At the r2SCAN meta-GGA level, InIrRuY₂ in Imm2, #44 shows a Bader partial charge averaged over Y sites of 1.65 e, a Bader partial charge averaged over Ru sites of -1.36 e, a Bader partial charge averaged over Ir sites of -1.82 e and a Bader partial charge averaged over In sites of -0.13 e.